Computed values

| Formula | Case | Method | Remark | Result |
|---|---|---|---|---|
| aqueous oxidation of the Si-Si bond of SiH2(OH)-Si(SiH3)2GeH3 (a cluster model of SiGe) by peracetic acid | alternative to the lowest reaction path found, via single-step oxidation, 3 extra explicit waters, c(etchant) = 1 mol/L | r2SCAN-D4/SMD//B3LYP-D4 | this method missed its lab check | ΔG‡ at 25 °C (maximum rise in G from the reactants or any prior minimum) 54.7 kJ/mol |
| cleavage of the Ga–O bond by HF in water for the GaF₂(H₂O)-OGa(OH)₂(H₂O) cluster model of Ga₂O₃ | 3 additional explicit waters, etchant concentration 1 mol/L, via initial coordination of the entering group to the metal | LC-ωPBE-D3(BJ)/SMD//B3LYP-D4 | this method missed its lab check; the metal has fewer neighbors than in many solids, so may react far more easily than its film; the metal may hold too few waters; ωB97M-V's barriers on metals are below measured ones; forms with a further bridge, which can be much lower, were left out | ΔG‡ at 25 °C (maximum rise in G from the reactants or any prior minimum) 21.9 kJ/mol; log10 of the reaction rate per bond in 1/s from the Eyring equation at 25 °C with 1 M etchant 9.0 |
| aqueous cleavage of the Si-Si bond of Si(BH3⁻)(SiH3)(OH)-SiH3 (a cluster model of silicon with boron) by water | pure water, 3 explicit water molecules added, direct reaction, no adduct formed | ωB97M-V/C-PCM//B3LYP-D4 | this method missed its lab check | ΔG‡ at 25 °C (maximum rise in G from the reactants or any prior minimum) 111.8 kJ/mol; per-bond log10 TST rate (rate in s⁻¹) in water alone at T = 25 °C -6.8 |
| aq. H₂O₂ oxidation of Ge(OH)₂F-SiH₃ (Ge-Si bond, SiGe cluster model) | explicit solvation by 3 extra waters, 1 molar etchant, oxidation in more than one elementary step | LC-ωPBE-D3(BJ)/SMD//B3LYP-D4 | this method missed its lab check; ωB97M-V's barriers for Ge and SiGe are far above those from measured etch rates | ΔG‡ at 25 °C (maximum rise in G from the reactants or any prior minimum) 106.5 kJ/mol; log10 of the reaction rate per bond in 1/s from the Eyring equation at 25 °C with 1 M etchant -5.9 |
| aqueous-phase Si–N bond cleavage by H2O, aided by F⁻, in the SiN_x model cluster Si(OH)₃-NH₂ | 3 added explicit waters, c(etchant) = 1 mol/L, along the associative path | ωB97M-V/C-PCM//B3LYP-D4 | this method missed its lab check; a lower path may exist; ωB97M-V's Si-N barriers are far below those from measured etch rates | ΔG‡ at 25 °C (maximum rise in G from the reactants or any prior minimum) 57.0 kJ/mol; log10 of the reaction rate per bond in 1/s from the Eyring equation at 25 °C with 1 M etchant 2.8 |
| tin silicate model compound Si(OH)₃-OSn(OH)₃ undergoing neutral Si–O hydrolysis in aqueous medium | +3 explicit H2O, pure H2O, associative | LC-ωPBE-D3(BJ)/SMD//B3LYP-D4 | this method missed its lab check; the metal has fewer neighbors than in many solids, so may react far more easily than its film; the metal may hold too few waters; forms with a further bridge, which can be much lower, were left out | ΔG‡ at 25 °C (maximum rise in G from the reactants or any prior minimum) 62.7 kJ/mol; per-bond log10 TST rate (rate in s⁻¹) in water alone at T = 25 °C 1.8 |
| F⁻-induced Si–N bond scission in Si(NHSiH₃)₂(OH)-NHSiH₃ (a cluster representing silicon nitride) in water | 3 added explicit waters, c(etchant) = 1 mol/L, along the associative path | r2SCAN-D4/SMD//B3LYP-D4 | this method missed its lab check; ωB97M-V's Si-N barriers are far below those from measured etch rates | ΔG‡ at 25 °C (maximum rise in G from the reactants or any prior minimum) 54.0 kJ/mol; log10 of the reaction rate per bond in 1/s from the Eyring equation at 25 °C with 1 M etchant 3.3 |
| breaking of the Al-O bond by aqueous Cl⁻ in aluminum silicate modeled as the cluster Al(OH)₂(H₂O)-OSi(OH)₃ | 3 additional explicit waters, etchant concentration 1 mol/L, via initial coordination of the entering group to the metal | LC-ωPBE-D3(BJ)/SMD//B3LYP-D4 | this method missed its lab check; the metal has fewer neighbors than in many solids, so may react far more easily than its film; the metal may hold too few waters; ωB97M-V's barriers on metals are below measured ones; forms with a further bridge, which can be much lower, were left out | ΔG‡ at 25 °C (maximum rise in G from the reactants or any prior minimum) 53.8 kJ/mol; log10 of the reaction rate per bond in 1/s from the Eyring equation at 25 °C with 1 M etchant 3.4 |